Calculated properties

r2SCAN+rVV10 predicts that a gain peak (mostly the rock of CH3 bonded to N) in the infrared difference spectrum (after less before, reacting groups only, field normal to the surface, 20 cm-1 line width) of the step Ta(NMe2)5 → Ta(NMe2)4* + NMe2* on uncovered (0001) face of ruthenium (1.0 nm² cell) (remark: such values missed their lab check in r2SCAN+rVV10; the product may have lower forms) has a band position (harmonic approximation) of 1256 cm⁻¹. PW6B95-D3(BJ)//ωB97X-D3(BJ) predicts that gaseous Rh(SiHCl2)Cl2 (remark: a ground state's spin is unsure) has a S–T gap (E_triplet − E_singlet) of -2.2 kJ/mol. PBEsol on r2SCAN geometries predicts that an O vacancy (4.3 Å into the monoclinic HfO2(010) from the electrode's outer plane; nearest its centre are Hf at 2.1 Å, Hf at 2.2 Å and Hf at 2.2 Å) in a stack of monoclinic HfO2(010) between Mo(110) electrodes with 5.6 more O per nm² (remark: atoms' shifts narrowly missed their lab check; one small model of the interface; a lower structure may be missing) has a defect-induced initial-state O 1s core-level shift for one atom 3.7 Å from the defect center of 0.01 eV and a defect-induced initial-state O 1s core-level shift for one atom 3.8 Å from the defect center of -0.01 eV. r2SCAN meta-GGA gives an added Ge atom in a-Ta50Si20N30 (relaxed from the largest voids, mean over sites) (remark: a learned potential made the glass) a Ge Bader charge in the transition state for the lowest-barrier migration hop of -0.73 e, a V_B(Ge) at the TS of the lowest-E_a hop of 19.0 Å^3, a local moment on the Ge atom at the top of the lowest migration barrier of 0 μB and a distance from Ge to its nearest atom at the easiest hop's saddle of 2.40 Å. DFT (PBEsol) predicts that a single Sn adatom at a close-packed step of Ir(100) (remark: the same calculation in r2SCAN+rVV10 missed its lab check on barriers) has an energy barrier for adatom hops across the upper terrace of 0.765 eV, an E_d for hopping along the lower side of the step edge of 0.549 eV, an interlayer hopping barrier E_a, upper step edge → lower terrace of 1.076 eV and an Ehrlich-Schwoebel (ES) barrier, hopping mechanism, as descent saddle minus terrace saddle of 0.331 eV. r2SCAN meta-GGA gives niobium disilicide (P6_222) (C40 structure, in shear on (11-20) along [0001], other stresses relaxed) a minimum optical phonon frequency at Γ (14% shear strain, imaginary shown as negative) of 3.67 THz and a minimum optical phonon frequency at Γ (17.5% shear strain, imaginary shown as negative) of 3.29 THz. binary-encounter-Bethe (BEB) theory on G0W0 levels//ωB97X-D3(BJ) predicts that gaseous SiF3(iPr-amd) (name: (N,N'-diisopropylacetamidinato)trifluorosilane) (remark: not checked against measurements) has an electron-impact TICS at 10 eV of 0.152 Å², an electron-impact TICS at 12 eV of 0.475 Å², an electron-impact TICS at 15 eV of 2.36 Å², an electron-impact TICS at 20 eV of 8.53 Å², an electron-impact TICS at 30 eV of 18.7 Å² and an electron-impact TICS at 50 eV of 28.1 Å². HSE06 (relaxed in HSE06) predicts that H at an interstitial site in amorphous In-Si oxide (In:Si = 14:1 at. ratio) (mean over sites) (remark: a learned potential made the glass; not checked against measurements) has a minimum one-hop energy barrier, proton to another O atom, q = +1 of 0.63 eV. PBEsol on r2SCAN geometries gives Ta-site K in amorphous Ta39Al14N47 (mean over sites) (remark: not checked against measurements; a learned potential made the glass; some hops don't start from their lowest state; some hops differ from the host atom's; only 2 sites gave a value; sites were chosen for an easy hop of the host's atom) an E_bind to an adjacent Ta vacancy (> 0 for attraction) of -0.04 eV. HSE06-D3(BJ)//r2SCAN+rVV10 gives the reaction O-GaEt2* + OH → O-GaEt(OH)* + Et (ligand's substitution by a radical; following O-H* + GaEt3 → O-GaEt2* + C2H6; the grafted Ga is bonded to one O and one OH of the surface) on hydroxylated β-Ga2O3(010), with 5.8 terminal OH and 5.8 bridging OH per nm² (1.37 nm² cell) (remark: not checked against measurements) a reaction energy with both reactants and products at infinite separation of -1.80 eV, an energy change from the separated reactants to the separated products, at the energetically preferred site found of -2.34 eV, an energy of reaction from isolated reactants to adsorbed products, before any product desorbs of -2.17 eV and a desorption energy of the gaseous product of 0.37 eV. HISS predicts that Ga substituting for As near the pseudomorphic In0.5Ga0.5As/InP(001) interface (9.6 Å into the In0.5Ga0.5As from interface 2, at a site bonded to 2 Ga + 2 In) (remark: one site in one model; the same calculation in HSE06 missed its lab check) has a 0/-1 trap level above the In0.5Ga0.5As valence band edge of 0.55 eV. DD-PBE0 on HSE06 geometries gives carbon at the aluminum position complexed with germanium at the aluminum position in sapphire (alumina) (charge +1, spin 1/2, about C3 symmetry, nucleus: Al with 6 O at 1.79 to 2.16 Å, 3.14 Å from the atom with the most spin, mean of 3 alike) (remark: the isotropic part lacks core polarization) a ²⁷Al Fermi contact coupling A_iso of 14.0 MHz and a ²⁷Al dipolar hyperfine coupling b (A_∥ = a_iso + 2b) of 1.40 MHz. ωB97M-V//ωB97X-D3(BJ) predicts that the reactant complex of the gas-phase protolysis Ir(acac)(cod) + (CH3)2NNH2 → Ir(CH3N(CH3)NH)(cod) + Hacac (singlet; Hacac: acetylacetone (enol), acac: acetylacetonate, cod: 1,5-cyclooctadiene) (remark: not checked against measurements) has a 298 K enthalpy referenced to the isolated reactants of -28.6 kJ/mol. HSE06 hybrid DFT gives substitutional titanium in cubic diamond (carbon) (charge +1, spin 1/2, about C1 symmetry, nucleus: C with 3 C at 1.46 to 1.53 Å and 1 Ti at 1.81 Å, 1.81 Å from the atom with the most spin, the lower in isotropic coupling's size of 2 such) a ¹³C isotropic hyperfine parameter a_iso of 19.2 MHz, an anisotropic ¹³C HFC A_aniso (A∥ = A_iso + 2A_aniso) of 20.9 MHz, a spin density integrated over the atom's Voronoi cell of 0.160 electrons, a spin-up minus spin-down s occupation in the atom's PAW sphere of 0.006 electrons and a p-projected spin magnetization within the atom's PAW sphere of 0.108 electrons. HSE06 on r2SCAN geometries gives F-43m 3C-SiC with Mg impurities filling 3.12% of the Si sites (N_Mg = 1.5×10²¹ cm⁻³) (periodic array of neutral dopants, at the undoped r2SCAN lattice, no spin-orbit coupling) (remark: not checked against measurements) a magnetic moment per impurity atom of 2 μB, a local spin moment m_Mg of 0.05 μB and a local magnetic moment on the neighbors of Mg of 0.73 μB. r2SCAN-D4/SMD//B3LYP-D4 gives the aqueous-phase reaction of two molecules of HF with the low-k SiCOH model cluster Si(OH)F2–CH3 that breaks the Si–C bond (3 further explicit waters, etchant at 1 mol/L, its parts already together, associative path) (remark: this method missed its lab check; a structure keeps a stray imaginary mode) a Gibbs energy of the first transition state relative to the separated reactants (2 Si-F bonds form and 3 H transfers, 25 °C) of 126.0 kJ/mol. PBEsol ΔSCF on r2SCAN+rVV10 geometries gives a surface In atom (bonded to 5 O, and to Cl of the adsorbate; 1.3 Å below the adsorbate-free surface's top heavy atom) beside reacted TaCl5 (split into Cl4Ta (on In and O) and Cl (on In)) on pristine bixbyite-type In2O3(111) (coverage 0.56 per nm²) (remark: its lab check passed, but had no case like this; other products may be lower) an In 3d5/2 relative binding energy (substrate line set to zero) of 0.48 eV. LDA on r2SCAN+rVV10 geometries predicts that a wurtzite-phase Al0.86B0.14N(0001) layer between two iridium (111) contacts held at the same potential (8 cation planes thick, ordered alloy with zigzag chains of the rarer cation, fcc Ir strained to fit the film, abrupt single-domain model) (remark: the same calculation in r2SCAN+rVV10 missed its lab check; includes any change in the interface's bonding) has a Φ_n(P away from electrode) − Φ_n(P toward electrode) of 0.64 eV. RPBE//r2SCAN+rVV10 predicts that the reaction Ga(CH3)3(g) + H* → Ga(CH3)2* + CH4(g) (exchange with a surface group; the molecule's C atom bonds to the surface group's H atom, and the rest of the molecule stays on the surface) at a surface In atom on H-passivated InN(0001) (H on three top atoms in four, 1.30 nm² cell) (remark: not checked against measurements; the barrier may be largely the molecule's release from another site) has an E_a from the adsorbed state of 1.22 eV, a transition-state energy relative to the separated reactants of 1.22 eV and a reverse activation energy from the adsorbed products of 2.04 eV. r2SCAN+rVV10 predicts that the polar Pca2₁ phase of ZrO2 with 3.12 cat.% Zn and compensating vacancies on 1.56% of O sites ((001) film at +2% biaxial strain, one quasi-random Zr31ZnO63 cell) has a density ρ of 5.803 g/cm3 and an effective polar-mode frequency of 282 cm⁻¹. HSE06-D3(BJ)//r2SCAN+rVV10 with a ωB97M-V cluster correction gives the reaction O-H* + O-Ti(NMe2)3* → (O)2Ti(NMe2)2* + HNMe2 (later ligand exchange; following O-H* + Ti(NMe2)4 → O-Ti(NMe2)3* + HNMe2; the grafted Ti is bonded to one O of the surface) on OH-functionalized Si(100)-(2×1) with one OH/H pair on each dimer, identically oriented throughout the row (1.18 nm² cell) (remark: r2SCAN+rVV10 missed its lab check on barriers; may be largely strain; the saddle covers only part of the step) an activation energy of 0.26 eV, a reverse activation energy relative to the adsorbed products of 0.78 eV and an overall barrier for reaction and desorption, taken as the largest uphill energy difference from any earlier to any later state of 0.42 eV. HSE06 on r2SCAN+rVV10 geometries predicts that GaN (wurtzite), Li content 8.33% and Ta content 8.33% of cation sites (stress-free, one quasi-random Ga40Li4Ta4N48 cell, uniform polarization reversal through the layered hexagonal structure) (remark: not checked against measurements) has an activation barrier for ferroelectric switching of 273.0 meV per formula unit. r2SCAN meta-GGA gives an O atom (bonded to 2 In and 2 Zn; 3.43 Å from the defect) at an O vacancy holding two H (charge 0; as two H on metals; the missing O was bonded to 2 In and 1 Zn; nearest metals Zn at 1.8 Å, In at 1.9 Å, In at 2.4 Å, In at 3.1 Å and Zn at 3.6 Å) in amorphous In-Zn oxide (In:Zn = 1:2) (remark: not checked against measurements; a learned potential made the glass; with the core hole its sign may differ) an initial-state O 1s core-level shift (CLS) from the mean O binding energy in the defect-free film of 0.49 eV and an initial-state chemical shift of the O 1s XPS binding energy from the same atom's defect-free value of 0.40 eV. PBEsol on r2SCAN+rVV10 geometries predicts that anatase TiO2 with 1 Gd for Ti and 1 Ta for Ti in 16 formula units (lowest arrangement found, stress-free, space group P1, the ideal anatase cell's axes a ≤ b) (remark: this method missed its lab check) has an optical dielectric constant ε_opt (E ∥ a) of 6.37, an ε_∞ (E ∥ b) of 6.40 and a clamped-ion dielectric constant in the c direction of 5.85. r2SCAN+rVV10 predicts that the reaction SiH2Cl2(g) → SiH2Cl* + Cl* (dissociative adsorption; SiH2Cl goes to the P atom and Cl to the Ge atom) at the two atoms of one dimer (bare Ge and bare P) on otherwise H-passivated Ge(001)-2×1 surface (2.56 nm² cell) (remark: not checked against measurements) has an adsorption energy prior to reaction, negative for binding of -0.39 eV and a reaction energy relative to the separated reactants of -0.33 eV. r2SCAN meta-GGA predicts that an O atom (bonded to 3 In and 1 Ga at 2.01 to 2.28 Å) in amorphous In-Ga-O with In:Ga = 3:1 (defect-free, quenched sample 5) (remark: such values missed their lab check; a learned potential made the glass) has a nuclear quadrupole coupling constant C_Q of ¹⁷O of 2.62 MHz and an electric field gradient asymmetry parameter of 0.27. RPBE on r2SCAN+rVV10 geometries predicts that a shorted capacitor of polar (Pca21) ZrO2 (001) between C-ended TaC(111) electrodes (8 cation planes thick, rock-salt TaC strained to fit the film, abrupt single-domain model, polarization counted from cubic fluorite) (remark: not checked against measurements; an electrode reconstructed) has a normal component of the electric field within the film (negative if directed against the polarisation) of 2.1 MV/cm. r2SCAN on HSE06 geometries predicts that lutetium at the hafnium position complexed with zirconium at the hafnium position in monoclinic hafnium oxide (P2_1/c) (charge +1, spin 1, about C1 symmetry, nucleus: Lu with 7 O at 2.13 to 2.43 Å, part of the defect, 2.25 Å from the atom with the most spin) (remark: the isotropic part lacks core polarization) has an isotropic hyperfine constant a_iso of lutetium-175 of -10.3 MHz and an anisotropic ¹⁷⁵Lu hyperfine constant b (A∥ = a + 2b) of 4.15 MHz. LAK on r2SCAN geometries gives an O atom (bonded to 1 Ga and 3 Zn; 3.79 Å from the defect) at an O vacancy (charge +2; the missing O was bonded to 4 Zn; nearest metals Zn at 1.9 Å, Zn at 2.0 Å, Zn at 2.3 Å, Zn at 2.4 Å and Ga at 2.9 Å) in amorphous Ga-Zn-O with Ga:Zn = 1:5 (remark: such values missed their lab check; a learned potential made the glass) a nuclear quadrupole coupling constant C_Q of ¹⁷O of -2.62 MHz. r2SCAN on an unrelaxed geometry taken from a crystal predicts that gaseous Cr(tBu-amd)2(C4H6N3) (C4H6N3 has SMILES Cc1n[n-]c(C)n1) (from the crystal with space group C2/c, 2 formula units per primitive cell) has a ΔE(S = 3/2 → S = 1/2) of 103 kJ/mol and a ΔE(S = 3/2 → S = 5/2) of 330 kJ/mol. HSE06 on r2SCAN+rVV10 geometries gives AlN (wurtzite), Mg content 8.33% and Hf content 8.33% of cation sites ((0001) film at -3% biaxial strain, one quasi-random Al40Mg4Hf4N48 cell, lowest unconstrained path found for polarization reversal in 48 formula units) (remark: not checked against measurements) an activation barrier for ferroelectric switching of 89.6 meV per formula unit. ωB97X-D3(BJ) predicts that the gas-phase protolysis TaI5 + H2O2 → Ta(OOH)I4 + HI has a distance between the Ta and I atoms of the reacting bond in the first reactant of 2.61 Å, a Mayer bond index for the Ta-I bond that reacts in the first reactant of 1.26, a Ta Hirshfeld charge (first reactant) of 0.34 e, a second reactant's reacting H–O bond length of 0.97 Å and a MBO of the reacting H–O bond in reactant 2 of 0.98.